Computed values

1. O_i near the SiO2/Si0.75Ge0.25(110) interface, Si0.75Ge0.25 strained to Si, z = 3.3 Å into a-SiO2 (z = 0 at interface 1), nearest bonded atoms 2 Si at q = 0 and 2 Si at q = -2: HISS (remark: one site in one model; one charge is only metastable; its rebonding leaves an atom further out short of a bond; not converged with the cell's size; the same calculation in HSE06 missed its lab check) -1/-2 trap level above the Si0.75Ge0.25 valence band edge 1.31 eV